Computed values

compound; symmetry; theory; hole effective mass along the a axis [m_e]; hole eff. mass (b direction) [m_e]
Mo₉O₂₅; Pc; r²SCAN+U; 0.71; 1.1